First-principles data

DFT (r2SCAN) gives Dy/AlGaSb2(110) an interfacial energy per unit area (γ_int) of -2.06 J/m2.
DFT (r2SCAN) predicts that Lu on AlGaAs2(110) has an interfacial energy per unit area (γ_int) of -2.27 J/m2.
DFT (r2SCAN) gives SrSi on Si(110) an interfacial energy per unit area (γ_int) of 0.686 J/m2.
DFT (r2SCAN) predicts that Sc3Si5/CdS(000-1) has an interfacial energy per unit area (γ_int) of -1.32 J/m2.
DFT (r2SCAN) gives Sr/AlP(001) an interfacial energy per unit area (γ_int) of -1.12 J/m2.